Task: estimate the DFT-r2SCAN result for V_O defect in the interface region of a-SiO2 on a-InGaZnO4, interface model 2 (distance to interface 2 = 6.4 Å, in a-InGaZnO4, nearest neighbors 2 × Ga, 1 × In, 1 × Zn) (remark: one site in one model; one charge is only metastable; the glass itself may hold the carrier; includes a wider rearrangement of the stack; not converged with the cell's size; a lower structure may be missing; the same calculation in HSE06 missed its lab check).
Answer: ε(+2/0) − E_VBM, a-InGaZnO4 2.37 eV